Calculated properties

At the r2SCAN meta-GGA level, monoclinic Ca5 Mg1 S1 Te5 (space group Cm) (+1.5% biaxial strain in the (100) plane, other dimensions held) (remark: doubtful) shows an average electron effective mass of 0.40 m0.

At the PET-OMat-S (machine-learned potential) level, YPd2Ge2 (space group P4/nmm) shows a volume of 18.7 Å^3/atom.